When BeNH (space group P4/nmm, tetragonal) is calculated with r2SCAN+rVV10, the hole mass (in the ab plane) is 0.98 m_e and the hole mass (along c) is 4.2 m_e.